[RPBE on rescaled PBEsol geometries] ruthenium (P6₃/mmc), molybdenum as a solute on the (0001) face, close-packed A step with fourfold microfacet, stepped (011̄9) without reconstruction (A and B steps alternate, average terrace width 10.5 Å), substitutional Mo_Ru in the step-edge row, 8.1 Å of step per Mo: magnetic moment of Mo = 0.0 μB